a free-standing (-111) film of 6 cation layers cut from monoclinic (P21/c) HfO2, bare, doped with 2 N for O and 1 O vacancy per 44 Å² cell, dopants in the second cation layer by r²SCAN+rVV10 (remark: not checked against measurements; includes a move of the O vacancy to the surface; the k-mesh can miss a band edge) => E_vac − E_VBM at the surface closest to the dopants 6.30 eV, electron affinity E_ea of the film face nearer the dopant atoms 2.12 eV, far-side electron affinity 2.67 eV, theoretical VBM–CBM gap (counting any surface states) 4.2 eV